Calculated properties

monoclinic Mg$_4$Se$_3$SnTe$_2$ (space group Cm, #8) | r2SCAN (remark: doubtful: the cell and its end members may not have kept one structure) | ΔH$_{mix}$ relative to Mg$_4$SnTe$_5$ (Imm2) and Mg$_4$SnSe$_5$ (Imm2) -2.517 meV per atom
Mg4SnTe4Se (space group Cm) | HSE06 | ΔH$_{mix}$ relative to Mg$_4$SnTe$_5$ (Imm2) and Mg$_4$SnSe$_5$ (Imm2) -4.192 meV per atom